Simulation summary

When an O atom (bonded to 3 In; 3.45 Å from the defect) at an O vacancy (charge 0; the missing O was bonded to 3 In and 1 Zn; nearest metals Zn at 1.6 Å, In at 1.6 Å, In at 2.3 Å, In at 2.5 Å and Ga at 3.6 Å) in amorphous InGaZnO4 is calculated with HSE06 on r²SCAN geometries (remark: such values missed their lab check; a learned potential made the glass), the ¹⁷O NMR quadrupolar coupling parameter C_Q is 5.29 MHz.